Simulation summary

In8Au2Ir2Ca3Sr in #8 by r2SCAN => average nearest-neighbor distance around Sr (CN = 13) 3.433 angstrom, average nearest-neighbor distance around Ca (CN = 13) 3.371 angstrom